First-principles data

DFT-r2SCAN predicts that alpha-Si3N4 [P31c, trigonal] has a density of 3.187 g/cm³, a mean distance to the nearest neighbour of 1.727 Å, a lattice constant a of 7.751 Å, a lattice constant c of 5.619 Å and a mean distance from the Si site to its 4 nearest neighbours of 1.735 Å. When Si3N4 (P31c) is measured, the density is 3.19 g/cm³ (α, powder, X-ray density, X-ray diffraction) and a = 7.748, c = 5.617 Å (α, polycrystal, X-ray diffraction).
DFT-PBE predicts that NiNaKF4 [Fmm2, orthorhombic] (at p = 5 GPa) has a volume of 13.4 Å³ per atom.
LAK gives MnHgTe2 [R3m] (remark: not the ground state) a calculated band gap of 0.23 eV.
vdW-DF-cx gives PbCs2GeI6 [Fm-3m, cubic] ((001) plane strained biaxially by +3%, remaining dimensions unchanged) a hole mass (harmonic mean over directions) of 0.091 m_e.